Computed values

Formula & Symmetry & Functional & Volume [Å³ per atom] \\
\hline
TiPdZn2 & F-43m, #216 & r²SCAN+SOC & 14.5 \\
WAs & Cmcm, #63 & DFT-PBEsol & 15.6 \\
LuAuIn & P-62m & DFT-PBEsol & 21.2 \\
Tl2HgSe2 & Pbam, #55 & N12 & 32.2 \\